Computed values

When HfZrGe2O8 (space group Cm) (on the lattice of HfZrTi2O8) is calculated with DFT (PBE), the mean NN distance is 1.964 angstrom and the mean Ge-site bond distance (CN = 6) is 1.972 angstrom.
When a sheet of FeSe (+2% biaxial strain in its plane) is calculated with DFT (PBEsol) (remark: doubtful), the DOS within ~0.2 eV of EF is 0.636 states/eV per atom, the strain energy Es is 6.999 meV atom⁻¹ and the avg. in-plane σ2D (tension > 0) is 1.630 N/m.
When TiFeCoPt (space group P4mm, tetragonal) (+3% [110] uniaxial strain) is calculated with DFT (PBE), the atomic volume is 13.8 Å³ per atom.
When Fe2Pd (space group I4/mmm, tetragonal) is calculated with WC, the net spin moment is 1.89 μB per atom.
We ran PET-OMat-S (machine-learned potential) on Zn6SeS2Te3 (space group P31m, trigonal) (under biaxial strain of +1.6% in the (0001) plane) and found that its atomic volume is 26.0 Å³ per atom.
When CdSc2S4 (space group I-4) is calculated with PET-OMAD-S+D3(BJ) (machine-learned potential) (remark: without LO-TO splitting), the ω_max(Γ) is 371 1/cm.
We ran DFT (PBEsol) on TiReTe4 (space group P-6m2, hexagonal) and found that its DOS within ~0.2 eV of EF is 0.722 states/eV per atom.
When Ag3Cu3SnBi (space group Pmm2, orthorhombic) is calculated with DFT (PBEsol), the calculated bandgap energy is 0.00 eV.
We ran PBE+U on EuGeS3 (space group P-1, triclinic) and found that its formation energy per atom is -1.37 eV per atom.
Measurements on CuAl (body-centered orthorhombic) find a density of 5.13 g/cm³. When CuAl (space group Pm-3m, cubic) is calculated with DFT (PBEsol), the calculated density is 5.791 g/cm^3, the mean NN distance is 2.564 angstrom, the cell length a is 2.961 angstrom and the mean Cu-site bond distance (CN = 8) is 2.564 angstrom.
When Ga3P2As (space group I-4m2, tetragonal) is calculated with MACE-MPA-0+D3(BJ) (machine-learned potential), the isotropic shear modulus μ (Hill approximation) is 41.26 GPa, the Young's modulus (Voigt–Reuss–Hill average) is 106.2 GPa, the C11 is 145.1 GPa, the C12 is 38.54 GPa, the C13 is 64.25 GPa and the C33 is 120.9 GPa.
When Ba3HfF10 (space group Pmmm, orthorhombic) is calculated with DFT (PBE) (remark: doubtful), the electron band mass is 8.49 m_0.